Calculated properties

According to DFT-HSE06, Al2SeO6 [Pnnm] has a calculated Eg of 5.08 eV.